First-principles data

amorphous Si₃N₄ surface with 4.3 NH₂ nm⁻² and 4.3 NH nm⁻², reaction NH2* + ethanedithiol → C2H5S2* + NH3 (ethanedithiol = 1,2-ethanedithiol), slab cell with a surface area of 1.16 nm²
functional: r2SCAN+rVV10
remark: not checked against measurements; its edge-sharing tetrahedra may be unusually reactive; one patch of a glass that a learned potential made; the slab has a lower form
reaction energy with the products still adsorbed, referenced to the separated reactants: -0.72 eV
energy cost of desorbing the volatile by-product: 0.52 eV

amorphous SiO2 with 4.1 OH per nm², reaction Mo(CO)6 → Mo(CO)5* + CO at a full inhibitor layer of octylphosphonic acid (bound by OctPO3H2 + OH* → PC8H18O3* + H2O; 4.1 per nm²), less one molecule per cell,, 1.45 nm² cell
functional: ωB97M-V//r2SCAN+rVV10
remark: not checked against measurements; an unconfirmed saddle; one patch of a glass that a learned potential made; the reference layer relaxed to a lower form; the slab has a lower form
TS energy relative to separated reactants: 1.36 eV
activation energy from the adsorbed state: 1.90 eV
transition-state energy difference between the inhibited and uninhibited surfaces (inhibited − uninhibited, each at its best site): 1.14 eV

bare Ru(0001), TaCl5 adsorbed on a full inhibitor layer of (dimethylamino)trimethylsilane (bound by SiMe3(NMe2) → SiC5H14N* + ½ H2; 1.9 per nm²), less one molecule per cell,, 1.57 nm² cell
functional: r2SCAN+rVV10
shortest distance from the molecule's Cl to the surface's Ru: 2.44 Å
shortest distance from the molecule's Ta to the surface's Ru: 2.47 Å
height of the precursor Ta atom above the topmost heavy atom of the undisturbed layer: -2.4 Å
Bader charge of the adsorbate: -0.95 e

amorphous HfO₂ with 6.7 OH per 100 Å² of surface, HfCl4 adsorbed on a full inhibitor layer of 1,2-ethanedithiol (bound by ethanedithiol + OH* → C2H5S2* + H2O; 3.3 per nm²), less one molecule per cell,, slab cell with a surface area of 1.19 nm²
functional: transition-state theory on ωB97M-V//r2SCAN+rVV10
remark: not checked against measurements; one patch of a glass that a learned potential made; with estimated vibrations
activation energy of non-dissociative desorption at 250 °C (Arrhenius): 1.56 eV
log10 of the molecular desorption rate constant in s⁻¹ at 150 °C: -1.0
log10 of the molecular desorption rate constant in s⁻¹ at 250 °C: 2.6
log10 of the molecular desorption rate constant in s⁻¹ at 350 °C: 5.0

clean Cu(111), reaction HfCp2Me2 → C12H15Hf* + H* (by C-H scission; HfCp2Me2 = bis(cyclopentadienyl)dimethylhafnium), 0.88 nm² periodic slab, gas held at 10 Pa
functional: transition-state theory on rev-vdW-DF2//r2SCAN+rVV10
remark: this method missed its lab check on sticking probabilities; assumes that the H is carried off
lg(r_net / s⁻¹) per site, competing pathways excluded, T = 150 °C: -6.4
lg(r_net / s⁻¹) per site, competing pathways excluded, T = 250 °C: -5.3
lg(r_net / s⁻¹) per site, competing pathways excluded, T = 350 °C: -4.5
lg(r_net / s⁻¹) per site, competing pathways excluded, T = 450 °C: -3.9

clean TiN(100) surface, reaction ZrCp(NMe2)3 → Zr(C5H5)(NMe2)2* + NMe2* (ZrCp(NMe2)3 = (cyclopentadienyl)tris(dimethylamido)zirconium) at a full inhibitor layer of butanethiol (bound by BuSH → C4H9S* + ½ H2; 5.6 per nm²), less one molecule per cell,, 1.78 nm² periodic slab, gas held at 10 Pa
functional: transition-state theory on optB88-vdW//r2SCAN+rVV10
remark: not checked against measurements; from a constrained structure, not a true saddle; its electronic state is in doubt; the final products' energy is unknown; the inhibitors move aside, over an unknown barrier; the reference layer relaxed to a lower form; with estimated vibrations
lg(r_net / s⁻¹) per site, competing pathways excluded, T = 150 °C: -64.6
lg(r_net / s⁻¹) per site, competing pathways excluded, T = 250 °C: -53.6
lg(r_net / s⁻¹) per site, competing pathways excluded, T = 350 °C: -46.1

clean W(110), bis(tert-butylimido)bis(dimethylamido)molybdenum adsorbed on a full inhibitor layer of aniline (bound by aniline → C6H6N* + ½ H2; 2.7 per nm²), slab cell with a surface area of 1.48 nm²
functional: r2SCAN+rVV10
shortest H(molecule)–H(inhibitor) distance: 1.95 Å
height of the precursor Mo atom above the topmost heavy atom of the undisturbed layer: 1.8 Å
Bader charge of the adsorbate: 0.00 e

clean Co(0001), reaction RuCp2 → Ru(C5H5)* + C5H5* (RuCp2 = bis(cyclopentadienyl)ruthenium), slab cell with a surface area of 0.84 nm²
functional: r2SCAN+rVV10
remark: this method missed its lab check on barriers; a higher saddle may lie on the way; crowded by its periodic images; the adsorbed molecule has a nearly broken bond
activation energy from the adsorbed state: 0.92 eV

β-Mo₂N-type W₂N(001), tetragonal, bare, reaction Ru(EtCp)2 → C14H17Ru* + H* (by C-H scission, on the surface's metal atoms; Ru(EtCp)2 = bis(ethylcyclopentadienyl)ruthenium), 1.46 nm² periodic slab, gas held at 10 Pa
functional: transition-state theory on r2SCAN+rVV10
remark: this method missed its lab check on sticking probabilities; crowded by its periodic images; its electronic state is in doubt; the adsorbed molecule has a nearly broken bond; the slab has a lower form
lg(r_net / s⁻¹) per site, competing pathways excluded, T = 150 °C: 4.2
lg(r_net / s⁻¹) per site, competing pathways excluded, T = 250 °C: 4.1
lg(r_net / s⁻¹) per site, competing pathways excluded, T = 350 °C: 4.1
lg(r_net / s⁻¹) per site, competing pathways excluded, T = 450 °C: 4.1

hydroxylated rutile-type SnO₂(110) with 4.7 μ1-OH and 4.7 μ2-OH per nm², reaction O-H* + MoO2Cl2 → O-MoOCl2(OH)*, slab cell with a surface area of 1.29 nm²
functional: ωB97M-V//r2SCAN+rVV10
remark: not checked against measurements; other bonds change too; sensitive to the slab's thickness; the product is barely a minimum
reaction energy with the products still adsorbed, referenced to the separated reactants: -0.74 eV